We ran LDA on monoclinic (P21/c) HfO2 with Al on 6.25% of the cation sites and W on 3.12% of the cation sites (stress-free, one quasi-random Hf29Al2WO64 cell) (remark: not checked against measurements) and found that its shortest edge of the pseudocubic cell is 5.026 Å, its middle edge of the pseudocubic cell is 5.096 Å and its longest edge of the pseudocubic cell is 5.220 Å. We ran RPBE//rev-vdW-DF2 on the reaction AlCl3* → AlCl2* + Cl* on Al/Sc-terminated Al3Sc(111) precovered with 10.3 Sc per nm² (1.16 nm² cell) (remark: the program warned about an electronic state; an adsorbed state may be short-lived; it may split as it lands; the surface itself rearranges) and found that its activation barrier from the adsorbed reactant is 0.10 eV. When H in an interstitial position in rhombohedral LaAlO₃ (R3̄c) (overall spin moment 1 μB when the defect charge is 0, 0 μB when it is -1) is calculated with HSE06 (remark: one charge is never the lowest (negative U); such values missed their lab check), the relaxation energy (charge 0, from the geometry of charge -1) is 1.36 eV and the relaxation energy (charge -1, from the geometry of charge 0) is 2.05 eV. We ran r2SCAN on N in an interstitial position in inverse spinel Zn₂SnO₄ (P4₁22) (remark: the spin is unsure; a lower state may be missing) and found that its local moment on the N atom (charge +1, in its PAW sphere) is 0.63 μB and its local moment on the N atom (charge 0, in its PAW sphere) is 0.47 μB. When an Y-on-Hf substitution neighboring an Y-on-Hf substitution in o-HfO₂ (Pca2₁) (charge -1, spin 1/2, about C1 symmetry, nucleus: O with 2 Hf at 2.05 to 2.09 Å and 2 Y at 2.19 to 3.02 Å, 2.67 Å from the atom with the most spin) is calculated with HSE06 (remark: this charge is never the stable one; the electron may be partly the host's own), the isotropic ¹⁷O hyperfine coupling a is -9.08 MHz, the axial ¹⁷O hyperfine coupling b (A∥ = a + 2b) is -9.19 MHz, the quadrupole coupling eQVzz/h of ¹⁷O is 1.51 MHz, the field-gradient asymmetry η is 0.49, the net spin on the atom (in its Voronoi cell) is 0.052 electrons and the net s spin on the atom (in its PAW sphere) is 0.002 electrons. When a Mg-on-Si substitution neighboring a Hf-on-Si substitution in beta-Si₃N₄ (charge -2, atom: Hf with 5 N at 1.89 to 2.70 Å, part of the defect) is calculated with r2SCAN, the Bader charge of Hf (ground state) is 2.27 e. When a B-on-Si substitution neighboring an Al-on-Si substitution in 3C-SiC (3C polytype, charge -1, Cs symmetry, atom: the defect's B, with 4 C as neighbours) is calculated with r2SCAN, the single-atom (Einstein) wavenumber (stiffest axis, with all other atoms held) is 639 cm-1, the single-atom (Einstein) wavenumber (middle axis, with all other atoms held) is 622 cm-1 and the single-atom (Einstein) wavenumber (softest axis, with all other atoms held) is 414 cm-1. When gaseous Co(O)H (name: hydridooxocobalt) is calculated with binary-encounter-Bethe (BEB) theory on G0W0 levels//ωB97X-D3(BJ) (remark: not checked against measurements), the electron-impact ionization rate coefficient (Maxwellian electrons, kT = 2 eV) is 1.1e-16 m³/s, the electron-impact ionization rate coefficient (Maxwellian electrons, kT = 3 eV) is 9.8e-16 m³/s, the electron-impact ionization rate coefficient (Maxwellian electrons, kT = 5 eV) is 6.8e-15 m³/s and the electron-impact ionization rate coefficient (Maxwellian electrons, kT = 10 eV) is 3.6e-14 m³/s. When gaseous Fe(CO)2(NO)2 (name: dicarbonyldinitrosyliron) is calculated with binary-encounter-Bethe (BEB) theory on G0W0 levels//ωB97X-D3(BJ) (remark: not checked against measurements; spin-contaminated), the peak total electron-impact ionization cross section is 16.1 Å² and the electron energy at the peak of the ionization cross section is 99 eV. We ran rev-vdW-DF2 on Sb on Bi's site in free-standing monolayer BiOCl (remark: one charge is never the lowest in HSE06 (negative U); such values missed their lab check) and found that its transition level above valence band (+2/+1) is 0.56 eV, its transition level below conduction band (+2/+1) is 2.20 eV, its transition level relative to the vacuum level (+2/+1) is -7.10 eV, its transition level above valence band (+1/0) is 0.20 eV, its transition level below conduction band (+1/0) is 2.55 eV and its transition level relative to the vacuum level (+1/0) is -7.46 eV. When a C atom (in C4H12NO3Si; bonded to 2 H, N and C) of the adsorbed product of the step O-SiH2(NEt2)* + O3 → O-SiH2(NEtCHMe-OOOH)* (earlier: SiH2(NEt2)2 binds at O-H and loses NEt2 as HNEt2) on (101) surface of α-cristobalite SiO₂ with a single-silanol density of 4.9 nm⁻² (adsorption density 0.61 nm⁻²) is calculated with r2SCAN ΔSCF on r2SCAN+rVV10 geometries (remark: not checked against measurements; the product may have lower forms), the core-level C 1s binding-energy shift (relative to C bonded to 2 H, N and C in gaseous SiH2(NEt2)2) is 0.24 eV, the initial-state part of the C 1s shift (relative to C bonded to 2 H, N and C in gaseous SiH2(NEt2)2) is 0.77 eV and the final-state (screening) part of the C 1s shift (relative to C bonded to 2 H, N and C in gaseous SiH2(NEt2)2) is -0.53 eV. When gaseous Al(NEt2)3 (name: tris(diethylamido)aluminium) is calculated with binary-encounter-Bethe (BEB) theory on G0W0 levels//ωB97X-D3(BJ) (remark: not checked against measurements), the total electron-impact ionization cross section at 8 eV is 0.0213 Å², the total electron-impact ionization cross section at 10 eV is 1.08 Å², the total electron-impact ionization cross section at 12 eV is 2.39 Å², the total electron-impact ionization cross section at 15 eV is 7.14 Å², the total electron-impact ionization cross section at 20 eV is 17.7 Å² and the total electron-impact ionization cross section at 30 eV is 32.8 Å². When thermal ALD of Ir on Ir(100) from Ir(EtCp)(chd), then H2O (doses: 10 Pa for 2 s then 100 Pa for 10 s, with 5 s purges, chd: 1,3-cyclohexadiene) is calculated with a mean-field microkinetic model on optB88-vdW//rev-vdW-DF2 (worse than guessing on published processes) (remark: this model missed its lab check; the model has no sink for the precursor's carbon, so any that stays limits growth; self-limited growth), the net Ir growth per cycle (300 °C) is 1.9 atoms/nm² and the net Ir growth per cycle (400 °C) is 1.6 atoms/nm². We ran PBEsol on r2SCAN+rVV10 geometries on a wurtzite Zn₀.₆₇Mg₀.₃₃O(0001) film sandwiched between two W(110) electrodes under short-circuit boundary conditions (8 cation planes thick, ordered alloy with zigzag chains of the minority cation, bcc W strained to the film, single domain) (remark: the same calculation in HSE06 missed its lab check; the electrode is strained by up to 5.7%; an interface reacted; carriers spilled into the film in r2SCAN+rVV10, so barriers and fields reflect a pinned band edge, not the interface) and found that its electron barrier (interface that the polarization points away from) is -0.76 eV, its electron barrier (interface that the polarization points toward) is -0.16 eV, its hole barrier (interface that the polarization points away from) is 2.37 eV and its hole barrier (interface that the polarization points toward) is 1.77 eV. When the reaction O-H* + ZnMe2 → O-ZnMe* + CH4 (first ligand exchange) on hydroxylated rutile-SnO₂(110) carrying 4.7 terminal OH nm⁻² and 4.7 bridging OH nm⁻² (periodic surface cell, 1.29 nm²) is calculated with transition-state theory on r2SCAN+rVV10 (remark: this method missed its lab check on barriers; sensitive to the slab's thickness), the log10 of the rate constant of crossing the barrier in s⁻¹ (from the adsorbed state, 300 °C) is 10.0 and the log10 of the rate constant of crossing the barrier in s⁻¹ (from the adsorbed state, 400 °C) is 10.4. We ran RPBE//r2SCAN+rVV10 on the reaction 1/2 Cl2(g) → Cl(surface) on Cl/diamond(100), coverage 4.0 Cl nm⁻², adsorbed on the clean 2×1 reconstruction with symmetric dimers (1.01 nm^2 surface supercell) (remark: r2SCAN+rVV10 missed its lab check on metals; r2SCAN+rVV10's magnetism here may be an artefact) and found that its mean reaction energy (from zero up to this coverage) is -1.69 eV and its mean reaction energy (from 2.0 per nm² up to this coverage) is -1.68 eV. We ran rev-vdW-DF2//r2SCAN+rVV10 on NH₂ on unpassivated NiO(100) (intact molecule, surface coverage 0.73 nm^-2) (remark: not checked against measurements; no Hubbard U) and found that its adsorption energy (negative if bound) is -1.84 eV. We ran r2SCAN on HSE06 geometries on a N-on-O substitution neighboring a Ga-on-In substitution in cubic In₂O₃ (charge +3, spin 1, on the In site with 6 O at a mean 2.19 Å, about C1 symmetry, nucleus: O with 1 Ga at 1.97 Å and 3 In at 2.19 to 2.24 Å, 2.99 Å from the atom with the most spin) (remark: the ground state is unsure; in a test radical the isotropic part was over 25% off the all-electron value) and found that its isotropic ¹⁷O hyperfine coupling a is -4.64 MHz and its axial ¹⁷O hyperfine coupling b (A∥ = a + 2b) is -2.68 MHz. When the protonolysis reaction MoI₄ + (CH₃)₃CNH₂ → Mo((CH₃)₃CNH)I3 + HI in the gas phase is calculated with transition-state theory with Eckart tunneling on PBE0-D3(BJ)//ωB97X-D3(BJ) (remark: the same calculation in ωB97M-V missed its lab check on rates), the log10 of the rate constant in cm³ molecule⁻¹ s⁻¹ (100 °C, high-pressure limit) is -19.3, the log10 of the rate constant in cm³ molecule⁻¹ s⁻¹ (200 °C, high-pressure limit) is -18.5, the log10 of the rate constant in cm³ molecule⁻¹ s⁻¹ (300 °C, high-pressure limit) is -17.8 and the log10 of the rate constant in cm³ molecule⁻¹ s⁻¹ (400 °C, high-pressure limit) is -17.4. When the recoil ejection of HF from the surface of HF/Ge(100) at a coverage of 6.3 HF per nm² (starting from the clean p(2×2) buckled-dimer surface) (outward-normal kick to the whole HF, not covalently bound to the surface, F topmost, 1.28 nm² surface cell at 0 K) is calculated with PBEsol on r2SCAN geometries (remark: the same calculation in r2SCAN missed its lab check on differences between elements' cohesive energies), the frozen-atom removal energy (to take neutral HF far away with every atom frozen) is 1.21 eV. When gaseous ZrCp(NH2)2 (name: diamido(cyclopentadienyl)zirconium) is calculated with binary-encounter-Bethe (BEB) theory on G0W0 levels//ωB97X-D3(BJ) (remark: not checked against measurements), the total electron-impact ionization cross section at 50 eV is 23.2 Å², the total electron-impact ionization cross section at 70 eV is 24.1 Å², the total electron-impact ionization cross section at 100 eV is 23.2 Å², the total electron-impact ionization cross section at 200 eV is 18.2 Å², the total electron-impact ionization cross section at 500 eV is 10.6 Å² and the total electron-impact ionization cross section at 1000 eV is 6.37 Å². We ran harmonic transition-state theory on RPBE//rev-vdW-DF2 on the reaction H2O* → OH* + H* on Ru/Si-terminated CsCl-type RuSi(110) precovered with 13.4 O per nm² (0.97 nm² cell) (remark: the surface itself rearranges; the layer has a lower arrangement that the search missed; the layer rearranges into a higher form than its reference, and a lower one may exist; may include a further rebuilding of the surface) and found that its log10 of the forward rate constant in s⁻¹ (200 °C) is 2.1, its log10 of the forward rate constant in s⁻¹ (300 °C) is 4.0 and its log10 of the forward rate constant in s⁻¹ (400 °C) is 5.3. When an O atom (bonded to 1 In, 1 Ga and 1 Zn; to 1 In, 1 Ga and 2 Zn without the defect; 2.70 Å from the defect) at interstitial H (charge +1; as a hydroxyl; nearest metals Ga at 2.4 Å, Zn at 2.6 Å, In at 2.7 Å, Ga at 3.2 Å and Zn at 3.3 Å) in underdense amorphous InGaZnO₄ of density 4.75 g/cm³ is calculated with HSE06 on r2SCAN geometries (remark: such values missed their lab check; a learned potential made the glass; includes a lasting rearrangement of the glass), the quadrupole coupling C_Q of ¹⁷O is 4.93 MHz. When a Zr-on-Al substitution in 2H-AlN (charge -1, spin 1, about C3v symmetry, nucleus: Al with 4 N at 1.89 to 1.92 Å, 4.58 Å from the atom with the most spin) is calculated with DD-PBE0 on HSE06 geometries, the quadrupole coupling eQVzz/h of ²⁷Al is 2.78 MHz and the net spin on the atom (in its Voronoi cell) is 0.011 electrons.